First-principles data

We ran r²SCAN+rVV10 on rev-vdW-DF2 geometries on an ordered monolayer of the amine C18H39N (R-NH2 → RNH2*, R = octadecyl) on pristine (111) facet of Cu (remark: not checked against measurements; a small difference, which magnifies errors) and found that its reaction energy per added molecule (on going from 3.64 to 4.55 per nm², negative if favourable) is -1.8 eV and its reaction energy per added molecule (on going from 4.55 to 5.21 per nm², negative if favourable) is -1.6 eV.